Calculated properties

rhombohedral VTi3HfN5 in R3m, vanadium-site Mn (Mn(V)), 1 in every 4 substituted by HSE06 hybrid DFT -> M_tot per cell 10.13 Bohr magnetons, highest spin moment of any atom 4.171 Bohr magnetons
6H-ZnS in P63mc, Ta substituting for Zn (site 3 of 3), 1 in 18 by EV93 (remark: doubtful: the moment doesn't fit the electron count, so bands are partly filled on this k-mesh) -> M_tot per cell 1.517 Bohr magnetons, highest spin moment of any atom 0.911 Bohr magnetons